r2SCAN gives CsCl-type MnPd (+2% (110) biaxial strain, out-of-plane dimension fixed) (remark: not the ground state) a magnetization M of 2.31 Bohr magnetons per atom.
HISS predicts that Cu2HgSiS4 (I-42m) has a V/N of 19.3 Å³/atom.
Experiment gives unstrained ZrO2 (phase not stated) a refractive index of 2.19. HSE06+BSE gives ZrO2 (Pca21) (+1.2% shear strain between [001] and [010]) a RI at 589 nm (incl. excitons) of 2.345.
HSE12s gives Be2SSe (P-4m2) (at 4 GPa) a calculated smallest direct gap of 3.523 eV.
OFR2 gives Hf<sub>4</sub>BN<sub>3</sub> (Pm-3m, #221) a V/N of 11.9 Å³/atom.
r2SCAN+D4 gives Cd<sub>2</sub>Zn<sub>2</sub>S<sub>3</sub>Te (R3m, #160) (-1% (0001) biaxial strain) an elastic strain energy of 1.602 meV/atom and a mean in-plane stress σ<sub>∥</sub> (positive = tensile) of -1.071 GPa.
LDA gives LaYBi2O4Se2 (Amm2) (remark: doubtful: it includes the strain energy of another functional's geometry) a mixing enthalpy with respect to I4mm LaBiO<sub>2</sub>Se and I4mm YBiO<sub>2</sub>Se of 2.712 meV/atom.
vdW-DF3-opt2 gives AuCd-type MoPt (applied [010]–[001] shear of +2.4%) a DOS near E<sub>F</sub> (about ±0.2 eV) of 0.749 states/eV per atom, an average v<sub>F</sub> of 3.695 10⁵ m/s, an elastic strain energy of 3.633 meV/atom and a σ<sub>shear</sub> of 3.175 GPa.
MACE-MPA-0 (machine-learned potential) gives Ti2Sn2Te3SSe4 (P1) a Voigt–Reuss–Hill shear modulus of 6.45 GPa, a Hill-averaged Young's modulus of 15.31 GPa, a Γ-point frequency of the computational cell's topmost phonon branch of 337.5 cm^-1, a mixing enthalpy with respect to C2 TiSnS<sub>2</sub>Se<sub>2</sub> and C2 TiSnTe<sub>2</sub>Se<sub>2</sub> of -0.636 meV/atom, a ν (Hill average) of 0.186 and a longitudinal acoustic velocity (polycrystalline average) of 1.966 km s⁻¹.
PET-OMAD-S+D3(BJ) (machine-learned potential) gives ordered GaSb<sub>0.875</sub>P<sub>0.125</sub> (F-43m, #216) a V/N of 26.4 Å³/atom.
PBEsol predicts that MgRuGa (Cmcm) has a DOS near E<sub>F</sub> (about ±0.2 eV) of 0.459 states/eV per atom, a Voigt–Reuss–Hill shear modulus of 55.91 GPa, a Hill-averaged Young's modulus of 135.2 GPa, an intraband plasma frequency ω<sub>p</sub> (isotropic average) of 3.747 eV, a (ρλ)_avg over directions of 16.42 10⁻¹⁶ Ω m² and a ν (Hill average) of 0.209.
r2SCAN+rVV10 gives Ca2MnO2Cl2 (I4/mmm) a V/N of 16.6 Å³/atom.